AlCl3 adsorbed on Al-terminated γ-TiAl(110) precovered with 4.4 N(CH3)2 per nm², lateral cell area: 1.37 nm²
functional: rev-vdW-DF2
remark: the surface itself rearranges; the layer rearranges into a higher form than its reference, and a lower one may exist
Bader charge on the adsorbate (net): -0.08 e
adsorption-induced work function shift Δφ: 0.63 eV
highest harmonic wavenumber of the adsorbate: 507 cm⁻¹

bare Si0.5Ge0.5(100), with buckled dimers (p(2×2)), surface Si atom (bonded to 3 Ge, and to O of the adsorbate; 4.4 Å below the adsorbate-free surface's top heavy atom) beside reacted O3 (split into 3 × O (on Si)), coverage 0.82 per nm²
functional: PBEsol ΔSCF on r2SCAN+rVV10 geometries
remark: one random arrangement of the alloy; other products may be lower
Si 2p3/2 binding energy (referenced to the vacuum level of the adsorbate-free surface, calibrated to one measured line): 105.07 eV
Si 2p3/2 core-level shift with respect to the substrate line: 0.78 eV

alpha-Al2O3, tungsten interstitial, total magnetization (μB): 2 for q = +2, 1 for q = +1
functional: HISS + one-dimensional multiphonon theory with HSE06 coupling
remark: from an extrapolated curve; other routes probably dominate; depends on where the coupling is taken; such values missed their lab check badly, and real capture can be far faster
direct MPE electron capture cross section at room temperature (initial charge +2): 1.6e-20 cm²

amorphous In-Ga oxide (In:Ga = 1:5), Ga atom (bonded to 5 O at 1.86 to 2.20 Å), defect-free, quenched sample 4
functional: r2SCAN with semicore states
remark: such values missed their lab check; a learned potential made the glass
⁷¹Ga quadrupolar coupling constant C_Q: -29.1 MHz

otherwise bare GaAs(110) with its in-plane lattice constants changed by +1.5%, reaction CH3* + H* → CH4(g) (recombinative desorption) at two bonded surface atoms (Ga-CH3 and As-H), lateral cell area of 1.39 nm²
functional: ωB97M-V//r2SCAN+rVV10
remark: r2SCAN+rVV10 missed its lab check on barriers; a higher saddle may lie on the way
forward activation energy: 1.84 eV
reverse activation barrier measured from the adsorbed final state: 2.11 eV

MoSi2 (I4/mmm), O migration by the interstitial mechanism, at the highest saddle for diffusion in three dimensions, O next to 2 Si
functional: r²SCAN
minimum O-Si distance: 1.63 Å
distance between the O atom and the closest Si site of the perfect lattice: 1.31 Å
oxygen hopping distance: 1.22 Å

Pca2₁ ZrO2 with Mg on 6.25% and Ta on 12.5% of the cation sites, stress-free, one Zr26Ta4Mg2O64 SQS, monodomain, 1 = long axis, 3 = polarization direction with fluorite as the nonpolar reference
functional: HSE06
remark: not checked against measurements
piezoelectric charge coefficient (d33): -1.9 pm/V
piezoelectric charge coefficient (d31): -7.9 pm/V
piezoelectric charge coefficient (d32): -2.1 pm/V
piezoelectric charge coefficient (d15): -5.7 pm/V
piezoelectric charge coefficient (d24): 7.4 pm/V
effective piezoelectric coefficient d33,f of a clamped film along c: -4.16 pm/V

aqueous reaction of HF2⁻ and NH4⁺ with Si(NH2)2(OH)-N(SiH3)2 (a model cluster for Si3N4) that breaks the Si–N bond, microsolvated by 3 additional H2O, c(preassociated etchant) = 1 mol/L, associative path
functional: LC-ωPBE-D3(BJ)/SMD//B3LYP-D4
remark: this method missed its lab check
G_rel of the product complex (25 °C, reference: infinitely separated reactants): -52.7 kJ mol⁻¹